Simulation summary

[r2SCAN+rVV10] bare W(110) slab, MoO2Br2 adsorbed, supercell area of 1.13 nm² (remark: a lower, reacted state exists): shortest distance from the molecule's Mo to the surface's W = 2.49 Å, shortest distance from the molecule's O to the surface's W = 1.97 Å, shortest distance from the molecule's Br to the surface's W = 2.70 Å, elongation of the molecule's most stretched Mo-Br bond on adsorption = 18 %, net Bader charge of the adsorbed molecule = -1.89 e